Crystal, Space group, System, Method, Remark, Si–Si distance for the most elongated Si–Si neighbor pair under 42% shear strain [Å], Si–Si distance for the most elongated Si–Si neighbor pair under 45.5% shear strain [Å], Si–Si distance for the most elongated Si–Si neighbor pair under 49% shear strain [Å], Si–Si distance for the most elongated Si–Si neighbor pair under 50.5% shear strain [Å], Si–Si distance for the most elongated Si–Si neighbor pair under 52.5% shear strain [Å], Si–Si distance for the most elongated Si–Si neighbor pair under 56% shear strain [Å]
cubic cobalt disilicide, "Fm3̄m, cubic", "fluorite-type structure, in shear on (110) along [1-10], other stresses relaxed", DFT-r2SCAN, past the first instability in r2SCAN, 3.401, 3.471, 3.538, 3.571, 3.611, 3.684